clean (2 × 1) Si(001) surface, band of the Si-H stretch of SiH3 bonded to Si (the higher in wavenumber of 2 such; one mode per cell) at the reacting site after the step Si2H6(g) → Si2H5* + H* (at the two atoms of one dimer (bare Si and bare C)), computational cell 2.4 nm² in area by rev-vdW-DF2 (remark: the product may have lower forms) → harmonic vibrational frequency 2123 cm^-1